Q: What does MS2 give for a neutral He interstitial in WCr4Al in F-43m (24-atom cell)?
A: The density of states within about 0.4 eV of the Fermi energy is 0.620 states/eV per atom.

Task: estimate the HSE06 result for a GaBAs2(11-20) slab in P3m1, No. 156 (slab thickness = 3.7 Å).
Answer: CBM depth below vacuum 3.95 eV